Computed values

Formula, Case, Method, Result
tetragonal (P42/nmc) Hf0.5Zr0.5O2 with Ti on 6.25% of the cation sites, "clamped to the polar phase's (001) plane at -1% biaxial strain, in its own lowest orientation, one quasi-random Hf15Zr15Ti2O64 cell", r²SCAN+rVV10, V/N_cation 32.80 Å^3; mean in-plane stress (tensile positive) -5.1 GPa
wurtzite-type GaN with magnesium substituted on 25% and titanium on 25% of the cation sites, "cell relaxed to zero stress, single Ga24Mg12Ti12N48 SQS, all units switched together via the layered hexagonal phase", r²SCAN+rVV10, volume per cation at the transition state 22.42 Å^3; c/a ratio at the transition state 1.294; theoretical VBM–CBM gap (at the transition state) 1.25 eV
wurtzite GaN alloyed with Mg at 8.33% of the metal sites and O at 8.33% of the non-metal sites, "relaxed lattice parameters and positions (zero stress), one Ga44Mg4N44O4 SQS, no configurational averaging", r²SCAN+rVV10, V/N_cation 22.79 Å^3; unit-cell c/a ratio 1.624; average internal parameter u 0.3777
tetragonal (P42/nmc) HfO2, "clamped to the polar phase's (001) plane at -2% biaxial strain, in its own lowest orientation", r²SCAN+rVV10, V/N_cation 32.76 Å^3; mean in-plane stress (tensile positive) -3.0 GPa